1. wurtzite cadmium oxide (space group P6₃mc, #186), relaxed from Cmc2_1: DFT-HSE06 (remark: doubtful: it includes the strain energy of another functional's geometry) energy of formation -1.03 eV/atom; vs measured: CdO (fcc, Fm-3m): formation enthalpy = -258.2 kJ/mol, or -1.338 eV/atom (298 K)
2. Fr₃At₂IBr₃Cl₃ (space group Cm, #8): DFT-PBEsol energy of formation -1.19 eV/atom
3. ordered RbBa₀.₅Sr₀.₅Sb (space group P4̄m2, #115): SevenNet-l3i5 (machine-learned potential) energy of formation -0.66 eV/atom
4. CsLuScF₇ (space group Amm2, #38): TPSS (remark: doubtful: it includes the strain energy of another functional's geometry) energy of formation -3.79 eV/atom
5. SrPdCd (space group P6̄m2, #187): BLYP energy of formation -0.67 eV/atom
6. NaRhS₂ (space group P3̄m1, #164): WC energy of formation -0.82 eV/atom
7. LuScCCl2 (space group P2/m): LAK (remark: doubtful: it includes the strain energy of another functional's geometry) energy of formation -1.81 eV/atom
8. Zr8CuRuRh2 (space group I4/mmm): r2SCAN+SOC energy of formation -0.44 eV/atom